Calculated properties

Zr2CaSrO6 (I-42m) by MACE-MPA-0+D3(BJ) (machine-learned potential) => energy of mixing from SrZrO3 and CaZrO3 in the I4/mcm structure -1.986 meV/atom